Calculated properties

We ran DFT (r2SCAN) on N on O's site next to P on Si's site in α-quartz SiO2 (P3221) (charge 0, C1 symmetry, atom: the defect's N, with 1 P and 1 Si as neighbours) and found that its bond angle θ(P-N-Si) is 141 degrees.